Simulation summary

crystal & symmetry & case & theory & result \\
\hline
Mo$_2$O$_3$ & R$\bar{3}$c & double counting: following, kelvin: 600 & PBEsol+DMFT at 600 K & magnetic-ion contribution to the states at the poorer edge of the DMFT gap (0 if there is no gap or a wide band sets it) 0.0 % \\
TlCuFe2Te4 & Fmm2 & - & r2SCAN+rVV10 & formation energy -0.05 eV per atom \\
LiScTe2 & P-3m1 & - & r2SCAN+rVV10 & density 4.97 g/cm³; decomposition energy ΔE$_d$ (compound minus competing phases) -53 meV/atom \\
Ba$_2$LuNbO$_6$ & R$\bar{3}$ & - & hybrid DFT (HSE06) & computed bandgap 4.62 eV \\
Cu$_2$BeSiSe$_4$ & Pc & - & DFT (r2SCAN) & density 5.06 g/cm³; decomposition energy ΔE$_d$ (compound minus competing phases) 7 meV/atom; cohesion energy 3.80 eV per atom \\
Sr2ScTaO6 & Fm-3m & - & hybrid DFT (HSE06) & computed E$_g$ (direct) 4.78 eV \\
RbAgCdTe$_2$ & I$\bar{4}$m2 & - & HSEsol & computed E$_g$ (direct) 1.71 eV; density 5.92 g/cm³; decomposition energy ΔE$_d$ (compound minus competing phases) -14 meV/atom \\
Li$_3$TaS$_4$ & P$\bar{4}$3m & - & hybrid DFT (HSE06) & computed bandgap 4.17 eV \\
Li$_3$SbS$_4$ & Pmn2$_1$ & - & r2SCANh & net magnetic moment μ 0.00 μB per atom \\
Ti$_3$Sb & Pm$\bar{3}$n & - & DFT (PBEsol) & net magnetic moment μ 0.00 μB per atom \\
Rb$_2$CrMoCl$_6$ & C2/c & - & r2SCAN+U+rVV10 & net magnetic moment μ 0.00 μB per atom \\
LiMnF$_3$ & R32 & - & DFT (r2SCAN) & density 3.54 g/cm³; decomposition energy ΔE$_d$ (compound minus competing phases) 39 meV/atom; cohesion energy 4.45 eV per atom \\